Calculated properties

PBEsol on HSE06 geometries gives a vacant magnesium site (VMg) in MgO (charge +1, spin 3/2, about C2v symmetry, nucleus: Mg with 6 O at 2.01 to 2.23 Å, 2.23 Å from the atom with the most spin, mean of 3 alike) (remark: HSE06, which gave the structure, may spread the hole too far) a ²⁵Mg nuclear quadrupole coupling constant of 2.48 MHz and a Voronoi atomic spin population ρ of 0.005 electrons.